The reaction Si2H6(g) + H* → Si2H5* + H2(g) (exchange with a surface group; the molecule's Si atom gives one of its own H atoms to the leaving group, and takes the surface's) at a surface Si atom on Si(110) surface covered with adsorbed hydrogen (slab model with a 1.25 nm² lateral cell) was studied in ωB97M-V//r2SCAN+rVV10 (remark: not checked against measurements), where its reactant adsorption energy (negative if bound) equals -0.29 eV, its E$_{rxn}$ (separated products vs. separated reactants) equals -0.20 eV, its E$_{rxn}$ with the gaseous product still adsorbed, relative to the separated reactants equals -0.26 eV and its ΔE$_{des}$ of the gaseous product equals 0.06 eV.

The etch step (*O)Si(OH)3 + H2O(g) → *OH + Si(OH)4(g) (H2O breaking the last Si-O back bond; once the site has reacted with 1 H2O) on (0001)-oriented α-quartz (SiO$_2$) with 9.7 × 10¹⁴ geminal surface hydroxyls per cm² (simulation box with 1.44 nm² in-plane area) was studied in rev-vdW-DF2//r2SCAN+rVV10 (remark: not checked against measurements), where its E$_{ads}$ of the reactant (negative if bound) equals -0.65 eV, its energy of reaction for infinitely separated reactants and products equals 1.03 eV, its energy of the separated products relative to the separated reactants for the best site found equals 0.77 eV and its energy of reaction from infinitely separated reactants to surface-bound products prior to desorption equals -0.35 eV.